CuGaCl₄ (space group Cmmm), pressurized to 8 GPa; PBEsol; electron effective mass: 0.32 m0